Simulation summary

Task: estimate the rev-vdW-DF2 result for surface-bound SiHCH$_{3}$ on IrSi (011) in the b < a < c axis setting, Si-terminated.
Answer: d$_{min}$(Si–Ir), adsorbate Si to surface Ir 2.38 Å, adsorbate C–H bond length 1.10 Å, adsorbate C–Si bond length 1.88 Å and adsorbate Si–H bond length 1.51 Å

Task: estimate the rev-vdW-DF2 result for SiHF(ads) on Ir(211) (remark: some starts fell apart, so it may be short-lived).
Answer: d$_{min}$(Si–Ir), adsorbate Si to surface Ir 2.38 Å, adsorbate F–Si bond length 1.61 Å and adsorbate Si–H bond length 1.49 Å